DFT results

formula & case & functional & remark & log10 of the reactive sticking probability at 300 °C, assuming no blocking by the layer \\
\hline
cleavage reaction N₂H₄(a) → 2 NH₂(a) on the C₆H₆-covered Mo(110) facet (1.1 C₆H₆ per square nanometre) & 1.75 nm² surface supercell & harmonic transition-state theory on RPBE//rev-vdW-DF2 & any barrier to entering the layer is left out & -1.2 \\
the reaction CH3OH* → CH3* + OH* on Ir(111) precovered with 7.8 Cl per nm² & 1.03 nm² cell & harmonic transition-state theory on optB88-vdW//rev-vdW-DF2 & the same calculation in rev-vdW-DF2 missed its lab check on clean surfaces' barriers; the search may have missed a lower arrangement of the layer; a lower path, on which other bonds change too, may exist & -21.3 \\
the reaction CH3CH2I* → C2H5* + I* on Ru(0001) precovered with 3.1 Me-amd per nm² & 1.59 nm² cell, Me-amd: N,N'-dimethylacetamidinate & harmonic transition-state theory on optB88-vdW//rev-vdW-DF2 & the same calculation in rev-vdW-DF2 missed its lab check on clean surfaces' barriers; any barrier to entering the layer is left out & -1.0 \\